1. HfNbMo (Imma): r²SCAN mean Bader charge (Hf) 1.23 e, mean Bader charge (Nb) -0.14 e, mean Bader charge (Mo) -1.09 e
2. Zn4Zr3 (I4/mmm): r²SCAN mean Bader charge (Zr) 0.68 e, mean Bader charge (Zn) -0.51 e